Computed values

Within r2SCAN meta-GGA, Hf4C3 (space group R-3m) is found to have a root-mean-square displacement of hafnium along the c axis at 298 K of 0.050 Å, a u_rms of Hf perpendicular to c at 298 K of 0.053 Å, a root-mean-square displacement of carbon along the c axis at 298 K of 0.063 Å and a u_rms of C perpendicular to c at 298 K of 0.061 Å.

Ni3VO4(AsO4) (space group C2/m) was studied in r2SCAN+U, where its square root of the a-axis mean-square displacement of As at 298 K equals 0.056 Å, its root-mean-square displacement of arsenic atoms along b at 298 K equals 0.060 Å, its root-mean-square displacement of arsenic along the c axis at 298 K equals 0.057 Å, its square root of the a-axis mean-square displacement of O at 298 K equals 0.077 Å, its root-mean-square displacement of oxygen atoms along b at 298 K equals 0.075 Å and its root-mean-square displacement of oxygen along the c axis at 298 K equals 0.076 Å.

BaYGe4N7 (space group P63mc) was studied in r2SCAN meta-GGA, where its root-mean-square displacement of nitrogen along the c axis at 298 K equals 0.077 Å and its u_rms of N perpendicular to c at 298 K equals 0.084 Å.

Within r2SCAN meta-GGA, MgZnO2 (space group P3m1) is found to have a root-mean-square displacement of magnesium along the c axis at 298 K of 0.081 Å, a u_rms of Mg perpendicular to c at 298 K of 0.082 Å, a root-mean-square displacement of zinc along the c axis at 298 K of 0.071 Å, a u_rms of Zn perpendicular to c at 298 K of 0.091 Å, a root-mean-square displacement of oxygen along the c axis at 298 K of 0.075 Å and a u_rms of O perpendicular to c at 298 K of 0.083 Å.

CmHCl2 (space group R3m) was studied in r2SCAN+rVV10, where its rms displacement of Cm along c at 298 K equals 0.112 Å, its Cm rms vibrational amplitude normal to the c-axis at 298 K equals 0.074 Å, its root-mean-square displacement of hydrogen along the c axis at 298 K equals 0.177 Å, its u_rms of H perpendicular to c at 298 K equals 0.131 Å, its root-mean-square displacement of chlorine along the c axis at 298 K equals 0.105 Å and its u_rms of Cl perpendicular to c at 298 K equals 0.109 Å.

Within r2SCAN meta-GGA, Ca5Al6O14 (space group Cmc21) is found to have a square root of the a-axis mean-square displacement of Ca at 298 K of 0.095 Å, a root-mean-square displacement of calcium atoms along b at 298 K of 0.093 Å, a root-mean-square displacement of calcium along the c axis at 298 K of 0.084 Å, a square root of the a-axis mean-square displacement of Al at 298 K of 0.070 Å, a root-mean-square displacement of aluminum atoms along b at 298 K of 0.069 Å and a root-mean-square displacement of aluminum along the c axis at 298 K of 0.068 Å.

Within r2SCAN meta-GGA, AgHg3SbO6 (space group R-3c) is found to have a root-mean-square displacement of oxygen along the c axis at 298 K of 0.129 Å and a u_rms of O perpendicular to c at 298 K of 0.113 Å.

Within r2SCAN+rVV10, P (space group P-3m1) is found to have a root-mean-square displacement of phosphorus along the c axis at 298 K of 0.159 Å and a u_rms of P perpendicular to c at 298 K of 0.090 Å.

Within r2SCAN+U, CaCrO(PO4) (space group C2/c) is found to have a square root of the a-axis mean-square displacement of Ca at 298 K of 0.105 Å, a root-mean-square displacement of calcium atoms along b at 298 K of 0.067 Å, a root-mean-square displacement of calcium along the c axis at 298 K of 0.151 Å, a square root of the a-axis mean-square displacement of Cr at 298 K of 0.062 Å, a root-mean-square displacement of chromium atoms along b at 298 K of 0.062 Å and a root-mean-square displacement of chromium along the c axis at 298 K of 0.057 Å.

Within r2SCAN+rVV10, SrTe2 (space group I4/mcm) is found to have a root-mean-square displacement of strontium along the c axis at 298 K of 0.107 Å, a u_rms of Sr perpendicular to c at 298 K of 0.117 Å, a root-mean-square displacement of tellurium along the c axis at 298 K of 0.121 Å and a u_rms of Te perpendicular to c at 298 K of 0.112 Å.

Ba2ZnBi2 (space group Ibam) was studied in r2SCAN+rVV10, where its square root of the a-axis mean-square displacement of Ba at 298 K equals 0.121 Å, its root-mean-square displacement of barium atoms along b at 298 K equals 0.119 Å, its root-mean-square displacement of barium along the c axis at 298 K equals 0.121 Å, its square root of the a-axis mean-square displacement of Zn at 298 K equals 0.121 Å, its root-mean-square displacement of zinc atoms along b at 298 K equals 0.124 Å and its root-mean-square displacement of zinc along the c axis at 298 K equals 0.120 Å.

Within r2SCAN meta-GGA, KCu2NbS4 (space group Ama2) is found to have a square root of the a-axis mean-square displacement of Nb at 298 K of 0.119 Å, a root-mean-square displacement of niobium atoms along b at 298 K of 0.132 Å, a root-mean-square displacement of niobium along the c axis at 298 K of 0.094 Å, a square root of the a-axis mean-square displacement of S at 298 K of 0.159 Å, a root-mean-square displacement of sulfur atoms along b at 298 K of 0.157 Å and a root-mean-square displacement of sulfur along the c axis at 298 K of 0.122 Å.

K2LiMnO4 (space group C2/m) was studied in r2SCAN+U, where its square root of the a-axis mean-square displacement of Mn at 298 K equals 0.097 Å, its root-mean-square displacement of manganese atoms along b at 298 K equals 0.092 Å, its root-mean-square displacement of manganese along the c axis at 298 K equals 0.081 Å, its square root of the a-axis mean-square displacement of O at 298 K equals 0.137 Å, its root-mean-square displacement of oxygen atoms along b at 298 K equals 0.126 Å and its root-mean-square displacement of oxygen along the c axis at 298 K equals 0.120 Å.

CuZn2AlS4 (space group I-42m) was studied in r2SCAN meta-GGA, where its root-mean-square displacement of copper along the c axis at 298 K equals 0.118 Å, its u_rms of Cu perpendicular to c at 298 K equals 0.119 Å, its root-mean-square displacement of zinc along the c axis at 298 K equals 0.101 Å, its u_rms of Zn perpendicular to c at 298 K equals 0.101 Å, its root-mean-square displacement of aluminum along the c axis at 298 K equals 0.085 Å and its u_rms of Al perpendicular to c at 298 K equals 0.089 Å.

FeSc2VO6 (space group P1) was studied in r2SCAN+U, where its square root of the a-axis mean-square displacement of Fe at 298 K equals 0.071 Å, its root-mean-square displacement of iron atoms along b at 298 K equals 0.071 Å, its root-mean-square displacement of iron along the c axis at 298 K equals 0.081 Å, its square root of the a-axis mean-square displacement of Sc at 298 K equals 0.066 Å, its root-mean-square displacement of scandium atoms along b at 298 K equals 0.070 Å and its root-mean-square displacement of scandium along the c axis at 298 K equals 0.071 Å.

BaCuInSe3 (space group Cmcm) was studied in r2SCAN+rVV10, where its square root of the a-axis mean-square displacement of In at 298 K equals 0.105 Å, its root-mean-square displacement of indium atoms along b at 298 K equals 0.125 Å, its root-mean-square displacement of indium along the c axis at 298 K equals 0.109 Å, its square root of the a-axis mean-square displacement of Se at 298 K equals 0.109 Å, its root-mean-square displacement of selenium atoms along b at 298 K equals 0.110 Å and its root-mean-square displacement of selenium along the c axis at 298 K equals 0.104 Å.

Li3BS3 (space group Pnma) was studied in r2SCAN meta-GGA, where its square root of the a-axis mean-square displacement of S at 298 K equals 0.140 Å, its root-mean-square displacement of sulfur atoms along b at 298 K equals 0.124 Å and its root-mean-square displacement of sulfur along the c axis at 298 K equals 0.126 Å.

K2TiF6 (space group P-3m1) was studied in r2SCAN meta-GGA, where its root-mean-square displacement of potassium along the c axis at 298 K equals 0.151 Å, its u_rms of K perpendicular to c at 298 K equals 0.133 Å, its root-mean-square displacement of titanium along the c axis at 298 K equals 0.115 Å, its u_rms of Ti perpendicular to c at 298 K equals 0.099 Å, its root-mean-square displacement of fluorine along the c axis at 298 K equals 0.154 Å and its u_rms of F perpendicular to c at 298 K equals 0.145 Å.

Within r2SCAN+U, Ga2CrSbO8 (space group Cmmm) is found to have a square root of the a-axis mean-square displacement of Sb at 298 K of 0.048 Å, a root-mean-square displacement of antimony atoms along b at 298 K of 0.062 Å, a root-mean-square displacement of antimony along the c axis at 298 K of 0.052 Å, a square root of the a-axis mean-square displacement of O at 298 K of 0.070 Å, a root-mean-square displacement of oxygen atoms along b at 298 K of 0.075 Å and a root-mean-square displacement of oxygen along the c axis at 298 K of 0.062 Å.

ZnIrTeO6 (space group P-31c) was studied in r2SCAN meta-GGA, where its root-mean-square displacement of zinc along the c axis at 298 K equals 0.093 Å, its u_rms of Zn perpendicular to c at 298 K equals 0.085 Å, its root-mean-square displacement of iridium along the c axis at 298 K equals 0.064 Å, its u_rms of Ir perpendicular to c at 298 K equals 0.052 Å, its root-mean-square displacement of tellurium along the c axis at 298 K equals 0.066 Å and its u_rms of Te perpendicular to c at 298 K equals 0.055 Å.

V2(PO4)3 (space group P-1) was studied in r2SCAN+U, where its square root of the a-axis mean-square displacement of O at 298 K equals 0.101 Å, its root-mean-square displacement of oxygen atoms along b at 298 K equals 0.101 Å and its root-mean-square displacement of oxygen along the c axis at 298 K equals 0.106 Å.

Ba3Sb2 (space group P-3m1) was studied in r2SCAN+rVV10, where its root-mean-square displacement of barium along the c axis at 298 K equals 0.145 Å, its u_rms of Ba perpendicular to c at 298 K equals 0.134 Å, its root-mean-square displacement of antimony along the c axis at 298 K equals 0.121 Å and its u_rms of Sb perpendicular to c at 298 K equals 0.120 Å.

Within r2SCAN+U, Ho2NiB4O10 (space group P21/c) is found to have a square root of the a-axis mean-square displacement of Ho at 298 K of 0.059 Å, a root-mean-square displacement of holmium atoms along b at 298 K of 0.054 Å, a root-mean-square displacement of holmium along the c axis at 298 K of 0.052 Å, a square root of the a-axis mean-square displacement of Ni at 298 K of 0.055 Å, a root-mean-square displacement of nickel atoms along b at 298 K of 0.065 Å and a root-mean-square displacement of nickel along the c axis at 298 K of 0.054 Å.

Zr(AsO4)F (space group C2/m) was studied in r2SCAN meta-GGA, where its square root of the a-axis mean-square displacement of O at 298 K equals 0.090 Å, its root-mean-square displacement of oxygen atoms along b at 298 K equals 0.109 Å, its root-mean-square displacement of oxygen along the c axis at 298 K equals 0.085 Å, its square root of the a-axis mean-square displacement of F at 298 K equals 0.081 Å, its root-mean-square displacement of fluorine atoms along b at 298 K equals 0.144 Å and its root-mean-square displacement of fluorine along the c axis at 298 K equals 0.083 Å.

Within r2SCAN meta-GGA, Ga2SeS2 (space group Cc) is found to have a square root of the a-axis mean-square displacement of S at 298 K of 0.113 Å, a root-mean-square displacement of sulfur atoms along b at 298 K of 0.113 Å and a root-mean-square displacement of sulfur along the c axis at 298 K of 0.126 Å.

Within r2SCAN meta-GGA, Na2Ca2(CO3)3 (space group Amm2) is found to have a square root of the a-axis mean-square displacement of Na at 298 K of 0.116 Å, a root-mean-square displacement of sodium atoms along b at 298 K of 0.096 Å, a root-mean-square displacement of sodium along the c axis at 298 K of 0.126 Å, a square root of the a-axis mean-square displacement of Ca at 298 K of 0.091 Å, a root-mean-square displacement of calcium atoms along b at 298 K of 0.079 Å and a root-mean-square displacement of calcium along the c axis at 298 K of 0.087 Å.

ScIn(BO3)2 (space group R-3) was studied in r2SCAN meta-GGA, where its root-mean-square displacement of oxygen along the c axis at 298 K equals 0.087 Å and its u_rms of O perpendicular to c at 298 K equals 0.070 Å.

SrBPO5 (space group P3121) was studied in r2SCAN meta-GGA, where its root-mean-square displacement of strontium along the c axis at 298 K equals 0.087 Å, its u_rms of Sr perpendicular to c at 298 K equals 0.085 Å, its root-mean-square displacement of boron along the c axis at 298 K equals 0.070 Å, its u_rms of B perpendicular to c at 298 K equals 0.081 Å, its root-mean-square displacement of phosphorus along the c axis at 298 K equals 0.067 Å and its u_rms of P perpendicular to c at 298 K equals 0.068 Å.

Within r2SCAN meta-GGA, ordered Hg0.5Zn0.5S (space group Pmc21) is found to have a square root of the a-axis mean-square displacement of Hg at 298 K of 0.158 Å, a root-mean-square displacement of mercury atoms along b at 298 K of 0.166 Å, a root-mean-square displacement of mercury along the c axis at 298 K of 0.163 Å, a square root of the a-axis mean-square displacement of Zn at 298 K of 0.125 Å, a root-mean-square displacement of zinc atoms along b at 298 K of 0.129 Å and a root-mean-square displacement of zinc along the c axis at 298 K of 0.126 Å.

Within r2SCAN meta-GGA, K2Mg2Si2O7 (space group P-31m) is found to have a root-mean-square displacement of potassium along the c axis at 298 K of 0.090 Å, a u_rms of K perpendicular to c at 298 K of 0.094 Å, a root-mean-square displacement of magnesium along the c axis at 298 K of 0.074 Å, a u_rms of Mg perpendicular to c at 298 K of 0.071 Å, a root-mean-square displacement of silicon along the c axis at 298 K of 0.055 Å and a u_rms of Si perpendicular to c at 298 K of 0.058 Å.

K3DySi2O7 (space group P63/mcm) was studied in r2SCAN meta-GGA, where its root-mean-square displacement of potassium along the c axis at 298 K equals 0.135 Å, its u_rms of K perpendicular to c at 298 K equals 0.118 Å, its root-mean-square displacement of dysprosium along the c axis at 298 K equals 0.067 Å, its u_rms of Dy perpendicular to c at 298 K equals 0.065 Å, its root-mean-square displacement of silicon along the c axis at 298 K equals 0.067 Å and its u_rms of Si perpendicular to c at 298 K equals 0.070 Å.

Within r2SCAN+U, NaFeMo2O8 (space group C2/c) is found to have a square root of the a-axis mean-square displacement of Mo at 298 K of 0.086 Å, a root-mean-square displacement of molybdenum atoms along b at 298 K of 0.090 Å, a root-mean-square displacement of molybdenum along the c axis at 298 K of 0.106 Å, a square root of the a-axis mean-square displacement of O at 298 K of 0.129 Å, a root-mean-square displacement of oxygen atoms along b at 298 K of 0.126 Å and a root-mean-square displacement of oxygen along the c axis at 298 K of 0.136 Å.